Simulation summary

InP (F-43m) at a substitutional Cd doping level of 6.1×10²⁰ cm⁻³ (In-site dopant fraction x = 3.12%), periodic array of neutral dopants, at the undoped r2SCAN+rVV10 lattice, no spin-orbit coupling
functional: LAK on r²SCAN geometries
remark: the same calculation in HSE06 missed its lab check
calculated ΔE_g (undoped host, same hole density, jellium background): 0.009 eV
optical gap widening in a charged cell of the undoped host with as many holes and a uniform negative background: 0.324 eV
optical effective mass m*_opt of the dopant-free host with as many holes and a uniform neutralizing background: 0.554 m_0
unscreened plasma energy of the undoped host at the same hole concentration with a jellium background: 1.24 eV

intermediate in the insertion channel leading to Sc(SiClF2)Cl2 in the gas-phase ScCl3 + SiF2 reaction, singlet, with both the old and the new bonds
functional: PBE0-D3(BJ)//ωB97X-D3(BJ)
remark: not checked against measurements
enthalpy minus the summed enthalpies of the isolated reactants, all at 298 K: -98.3 kJ/mol

solid Co(C8H12P)(C8H12) (C8H12P has SMILES Cc1[p-]c(C)c(C)c1C, C8H12 has SMILES CC1=C(C)C(C)=C1C), molecular crystal, space group P21/c, 4 formula units per primitive cell
functional: r²SCAN+rVV10//rev-vdW-DF2
remark: the same calculation in rev-vdW-DF2 missed its lab check on differences between like compounds
E_sub (no ZPE or thermal corrections): 114.2 kJ/mol
subl. enthalpy (298 K, ΔE_static − 2RT approximation): 109.2 kJ/mol

gas-phase dissociative electron attachment e⁻ + SiF3(acac) → SiF2(acac) + F⁻, acac: acetylacetonato
functional: PBE0-D3(BJ)//ωB97X-D3(BJ)
remark: not checked against measurements
thermodynamic threshold energy at 0 K: 1.65 eV

clean anatase TiO2(101), surface Ti atom (bonded to 5 O, and to Cl of the adsorbate; 0.7 Å below the adsorbate-free surface's top heavy atom; one of 2 alike) beside reacted MoOCl4 (split into Cl3MoO (on O and Ti) and Cl (on Ti)), coverage 0.86 per nm²
functional: HSE06 ΔSCF on r²SCAN+rVV10 geometries
remark: its lab check passed, but had no case like this; its calibration, in a metal, may not carry over; other products may be lower; less sure for a transition metal in a compound
Ti 2p3/2 BE (vs. E_vac of the adsorbate-free surface, one-point calibration to experiment): 463.48 eV

Si3N4 on (001) silicon, Si atom (bonded to 1 O at 1.61 Å and 3 N at 1.67 to 1.77 Å; bonded to the added O; 1.7 Å into the amorphous Si3N4 from the interface) at an N dangling bond (backed by two Si) with O in place of the N (charge 0; 0.6 Å into the amorphous Si3N4 from the interface) in a stack
functional: PBEsol ΔSCF on HSE06 geometries
remark: atoms' shifts narrowly missed their lab check; one small model of the interface; the frozen core made Si's shifts 12% too large in test molecules
defect-induced shift in the Si 2p binding energy of the same atom: 0.35 eV
ΔE_B^initial(Si 2p) vs. the same atom without the defect: 0.26 eV
ΔE_B^final(Si 2p), screening term only, vs. the same atom without the defect: 0.09 eV

MgO (Fm-3m, #225), hydrogen interstitial (H_i), charge 0, spin 1/2, about Td symmetry
functional: DD-PBE0 on HSE06 geometries
remark: this charge is never the stable one
summed spin population Σρ(H): 0.52 electrons
summed spin population Σρ(Mg): 0.02 electrons
summed spin population Σρ(O): 0.46 electrons

bare (111) face of copper, reaction Si(nPr)(OMe)3 → C6H15O3Si* + H* (by C-H scission; Si(nPr)(OMe)3 = trimethoxy(propyl)silane), 1.48 nm² cell
functional: rev-vdW-DF2//r²SCAN+rVV10
remark: r2SCAN+rVV10 missed its lab check on barriers
activation energy from the adsorbed state: 1.44 eV
saddle-point energy relative to the isolated reactants: 0.55 eV

gaseous SiMe3(OAc), name: (acetato)trimethylsilane
functional: r²SCAN-D4//ωB97X-D3(BJ)
remark: not checked against measurements; the ion is at best metastable
adiabatic electron affinity (AEA): -0.77 eV
anion vertical detachment energy: 1.27 eV

α-quartz SiO2 (P3221, #154), arsenic-on-silicon substitution neighboring a carbon-on-oxygen substitution (As_Si–C_O), charge 0, spin 1/2, about C1 symmetry, nucleus: As with 2 O at 1.79 to 1.80 Å and 1 C at 1.89 Å, part of the defect, 1.89 Å from the atom with the most spin
functional: r²SCAN on HSE06 geometries
C_Q(⁷⁵As): -293 MHz
spin density integrated over the atom's Voronoi cell: 0.018 electrons

AlSb (F-43m, #216), cobalt-on-aluminum substitution (Co_Al)
functional: r²SCAN+rVV10 with HSE06 band edges
remark: spin-orbit coupling matters here, and is left out; less sure for a partly filled d or f shell; a charge may not be stable; this method missed its lab check
(-1/-2) defect level above the top of the valence band: 1.66 eV
(-1/-2) defect level below the bottom of the conduction band: 0.09 eV

transition structure for formation of MoHCl4 and SiHCl3 via gas-phase ligand exchange of MoCl5 with SiH2Cl2, doublet path
functional: ωB97X-V
bond-forming Si···Cl distance: 2.40 Å
Si–Cl Mayer bond order (forming bond): 0.57

reaction Ru(dmbd)* → Ru(CH3C(CH2)C(CH2)CH2)* + H* on Al-terminated RuAl(100), dmbd: 2,3-dimethylbutadiene
functional: rev-vdW-DF2
remark: this method missed its lab check; the barrier may be too low, as DFT didn't follow the whole path
forward activation barrier from the adsorbed reactant: 0.88 eV

elementary step AlCl4* → AlCl3* + Cl* at the Al/Rh-terminated (110) surface of RhAl
functional: optB88-vdW//rev-vdW-DF2
remark: the same calculation in rev-vdW-DF2 missed its lab check
forward activation barrier from the adsorbed reactant: 0.56 eV

O-loss channel forming AsBr⁻ in DEA to gaseous AsOBr
functional: PBE0-D3(BJ)//ωB97X-D3(BJ)
remark: not checked against measurements
thermodynamic threshold energy at 0 K: 3.60 eV

the gas-phase reaction Si(CH3)2(N(CH3)2)2 + SiCl(OSiH3)3 → SiCl(CH3)2(N(CH3)2) + Si(OSiH3)3(N(CH3)2), second reactant: a molecular model of a chloride; surface modeled: silica
functional: transition-state theory with Eckart tunneling on ωB97M-V//ωB97X-D3(BJ)
remark: not checked against measurements; part of the path wasn't followed, so the barrier may be higher
log10 k at 100 °C (high-pressure limit, k in cm³ molecule⁻¹ s⁻¹): -31.0
log10 k at 200 °C (high-pressure limit, k in cm³ molecule⁻¹ s⁻¹): -28.3
log10 k at 300 °C (high-pressure limit, k in cm³ molecule⁻¹ s⁻¹): -26.5
log10 k at 400 °C (high-pressure limit, k in cm³ molecule⁻¹ s⁻¹): -25.2